First-principles data

Formula & Symmetry & Case & Theory & Remark & Result & expt. \\
\hline
YCu & Pm-3m & - & PBEsol & - & lattice constant a 3.425 Å; density 6.302 g/cm³; mean distance to the nearest neighbour 2.966 Å; shortest distance from Cu to its first shell of neighbours 2.966 Å; longest distance from Cu to its first shell of neighbours 2.966 Å & a = 3.476 Å (CsCl type, 298 K) \\
Be & #194 & - & RPBE & - & density of states within about 0.2 eV of the Fermi level 0.055 states/eV per atom & - \\
ReB4 & Immm & +2.25% biaxial strain in the (010) plane & r2SCAN & - & density of states within about 0.2 eV of the Fermi level 0.212 states/eV per atom & - \\
InAlZnO4 & R3m & - & TPSS & - & calculated smallest direct gap 2.011 eV & - \\
TaAl5 & R-3c & +2.25% uniaxial strain along [0001] & PBE & doubtful & energy relative to the unstrained cell 6.025 meV/atom & - \\
K2TaNbO6 & P4/mmm & - & rev-vdW-DF2 & - & volume 13 Å³ per atom & - \\
Fe3Co3Si2 & R3m & -3% biaxial strain in the (0001) plane & PET-OMat-S (machine-learned potential) & - & volume 11 Å³ per atom & - \\
LaTe$_2$ & #59 & - & r²SCAN+D3(BJ) & - & energy of formation -1.6 eV per atom & - \\
InKP$_2$S$_7$ & #5 & (010) in-plane biaxial strain of +1.5% & r2SCAN & - & calculated smallest direct gap 2.522 eV & - \\
B$_2$BaS$_4$ & #9 & (100) in-plane biaxial strain of +2.4% & PBEsol & doubtful: the k-points may have missed a band edge, or a crossing of bands & mean electron mass 1.07 electron masses & - \\
SbAlPAs & Pmm2 & - & PBEsol & without LO-TO splitting & top optical phonon 317 cm⁻¹ & - \\
Ag$_3$AlCo$_2$ & #10 & - & LDA & - & energy of formation 0.2 eV per atom & - \\